DFT results

PrIn2Cl5 (Pnma) by r2SCAN+rVV10 => rms displacement at 298 K (Pr, a) 0.133 Å, rms displacement at 298 K (Pr, b) 0.107 Å, rms displacement at 298 K (Pr, c) 0.123 Å, rms displacement at 298 K (In, a) 0.185 Å, rms displacement at 298 K (In, b) 0.201 Å, rms displacement at 298 K (In, c) 0.197 Å
BaNiNpS3 (Cmcm) by r²SCAN => rms displacement at 298 K (Ba, a) 0.082 Å, rms displacement at 298 K (Ba, b) 0.094 Å, rms displacement at 298 K (Ba, c) 0.131 Å, rms displacement at 298 K (Ni, a) 0.111 Å, rms displacement at 298 K (Ni, b) 0.103 Å, rms displacement at 298 K (Ni, c) 0.092 Å
KHg(CN)2I (#63) by r2SCAN+rVV10 => rms displacement at 298 K (I, a) 0.139 Å, rms displacement at 298 K (I, b) 0.196 Å, rms displacement at 298 K (I, c) 0.159 Å
CdZn3O4 (#31) by r²SCAN => rms displacement at 298 K (Cd, a) 0.097 Å, rms displacement at 298 K (Cd, b) 0.099 Å, rms displacement at 298 K (Cd, c) 0.109 Å, rms displacement at 298 K (Zn, a) 0.090 Å, rms displacement at 298 K (Zn, b) 0.091 Å, rms displacement at 298 K (Zn, c) 0.095 Å
La2MnGaO6 (P21/c) by r2SCAN+U => rms displacement at 298 K (Ga, a) 0.062 Å, rms displacement at 298 K (Ga, b) 0.063 Å, rms displacement at 298 K (Ga, c) 0.058 Å, rms displacement at 298 K (O, a) 0.081 Å, rms displacement at 298 K (O, b) 0.086 Å, rms displacement at 298 K (O, c) 0.084 Å
melilite-type Pr2Be2GeO7 by r²SCAN => rms displacement at 298 K (O, c) 0.072 Å, rms displacement at 298 K (O, perpendicular to c) 0.076 Å
Sr4SbAsO (#107) by r2SCAN+rVV10 => rms displacement at 298 K (O, c) 0.123 Å, rms displacement at 298 K (O, perpendicular to c) 0.083 Å
KNaNdNbO5 (#129) by r²SCAN => rms displacement at 298 K (K, c) 0.216 Å, rms displacement at 298 K (K, perpendicular to c) 0.128 Å, rms displacement at 298 K (Na, c) 0.093 Å, rms displacement at 298 K (Na, perpendicular to c) 0.094 Å, rms displacement at 298 K (Nd, c) 0.084 Å, rms displacement at 298 K (Nd, perpendicular to c) 0.070 Å
BaCu3O4 (Cmmm) by r²SCAN => rms displacement at 298 K (O, a) 0.076 Å, rms displacement at 298 K (O, b) 0.075 Å, rms displacement at 298 K (O, c) 0.152 Å
In2SeS2 (I41md) by r2SCAN+rVV10 => rms displacement at 298 K (In, c) 0.148 Å, rms displacement at 298 K (In, perpendicular to c) 0.149 Å, rms displacement at 298 K (Se, c) 0.152 Å, rms displacement at 298 K (Se, perpendicular to c) 0.216 Å, rms displacement at 298 K (S, c) 0.144 Å, rms displacement at 298 K (S, perpendicular to c) 0.144 Å
MgAs4 (P41212) by r²SCAN => rms displacement at 298 K (Mg, c) 0.107 Å, rms displacement at 298 K (Mg, perpendicular to c) 0.130 Å, rms displacement at 298 K (As, c) 0.094 Å, rms displacement at 298 K (As, perpendicular to c) 0.096 Å
Cu2Mg7O9 (#2) by r²SCAN => rms displacement at 298 K (Cu, a) 0.070 Å, rms displacement at 298 K (Cu, b) 0.064 Å, rms displacement at 298 K (Cu, c) 0.061 Å, rms displacement at 298 K (Mg, a) 0.068 Å, rms displacement at 298 K (Mg, b) 0.067 Å, rms displacement at 298 K (Mg, c) 0.064 Å